We ran r2SCAN meta-GGA on Au3CaY2 (#123) and found that its volume is 23.3 Å³ per atom.